Calculated properties

A neutral Cu interstitial in Mo2Se3Te (space group P3m1) (24-atom cell, from the pure elements) was studied in PET-OMat-S+D3(BJ) (machine-learned potential), where its defect formation energy equals 1.37 eV.
TiWNi4 (100) (space group C2/m) (t_film = 7.7 Å) was studied in GGA-PBEsol, where its avg. NN distance r_NN equals 2.493 Å, its slab thickness between the outermost nuclei equals 6.352 Å and its minimum atomic pair distance r_min equals 2.479 Å.
MnFeAl2Sn2 (001) (space group P-4m2) (t_film = 6.0 Å) was studied in GGA-PBE, where its electronic density of states near the Fermi level (within about 0.2 eV) equals 0.796 states/eV per atom, its electron spin polarization in an energy window around E_F equals -31.92 % and its maximum local spin moment equals 2.405 μB.
The (10-10) surface of Cs5RbCl6 (space group P-3m1) (8.4 Å film) was studied in GGA-PBEsol, where its valence band maximum below the vacuum level equals 5.38 eV.
Within HSEsol, a 2D sheet of Si4Ge2As3P3 (remark: doubtful) is found to have a CBM depth below vacuum of 3.66 eV.
Pt2AuAg (space group C2/m) was studied in GGA-PBEsol, where its lowest optical phonon frequency at Γ (imaginary shown as negative) equals 70.37 1/cm.
Within GGA-PBEsol, MgS (10-10) (space group P6_3mc) (t_film = 3.5 Å) is found to have a computed minimum direct band gap of 1.117 eV.
Within DFT-LDA, AlCu (100) (space group C2/m) (t_film = 3.8 Å) (remark: doubtful) is found to have a workfunction of 4.45 eV.
Within GGA-PBEsol, Hf4AlN3 (space group P63/mmc) is found to have an electronic density of states near the Fermi level (within about 0.4 eV) of 0.221 states/eV per atom.
A neutral missing Nb atom in Cu3NbSe3S (space group R3m) (32-atom simulation cell) was studied in GGA-PBE, where its average outward relaxation of the first-neighbor shell around the defect equals -0.143 Å and its maximum host-atom displacement equals 0.176 Å.
TiMoCo (010) (space group Ima2) (t_film = 5.8 Å) was studied in GGA-PBEsol, where its E_surf equals 2.95 J/m2.
Within GGA-PBE, the (110) surface of chalcopyrite MgSiAs2 (space group I-42d) (8.4 Å film) is found to have a valence band maximum below the vacuum level of 5.15 eV.